Computed values

- an isolated pair of neutral Sb and Ba atoms, lowest electronic state found, classical scattering by the repulsive part of the potential, by centre-of-mass energy: scalar-relativistic ωB97M-V (remark: not checked against measurements) momentum-transfer cross section (at 100 eV) 6.35 Å², momentum-transfer cross section (at 300 eV) 3.91 Å², momentum-transfer cross section (at 1000 eV) 2.16 Å², momentum-transfer cross section (at 3000 eV) 1.14 Å²
- the aqueous equilibrium [Ni(SO4)(H2O)5] ⇌ [Ni(SO4)(OH)(H2O)4]⁻ + H⁺, ligand, in any protonation state: sulfate: ωB97M-V/C-PCM//B3LYP-D4 with no outer waters and a literature proton hydration energy (remark: the same calculation in ωB97M-V/SMD missed its lab check) pKa at 25 °C 12.3